PBE gives lead strontium hafnium oxide (PbSrHf$_2$O$_6$) (Fm$\bar{3}$m, #225) (remark: doubtful) a hole eff. mass (directional harmonic avg.) of 1.488 m0. r2SCAN predicts that AlBN2 (Pmm2) (at 1.5 GPa) has a hole eff. mass (directional harmonic avg.) of 1.400 m0. GLLB-SC predicts that PbSiCS (R3m, #160) (at 2 GPa) (remark: doubtful) has a hole eff. mass (directional harmonic avg.) of 0.861 m0. TPSS predicts that mercury(II) sulfate (F$\bar{4}$3m, #216) (at 6 GPa) has a hole eff. mass (directional harmonic avg.) of 4.746 m0. WC predicts that rhombohedral tetraaluminium tricarbide (+3.6% equibiaxial strain in (11$\bar{2}$0), other strain components zero) has a hole eff. mass (directional harmonic avg.) of 0.614 m0. PBEsol predicts that lithium beryllium silicate (C222$_1$, #20) (-1.5% equibiaxial strain in (001), other strain components zero) has a hole eff. mass (directional harmonic avg.) of 2.086 m0, an E(ε) − E(0) of 3.530 meV/atom and a mean biaxial stress (tension positive) of -3.655 GPa. PBEsol gives indium gallium aluminum nitride (InGaAlN$_3$) (Cm, #8) (remark: doubtful) a hole eff. mass (directional harmonic avg.) of 0.493 m0. r²SCAN+D3(BJ) gives Ga4TeSe3 (P3m1) (+1% uniaxial strain along [0001], other dimensions held) a hole eff. mass (directional harmonic avg.) of 0.236 m0.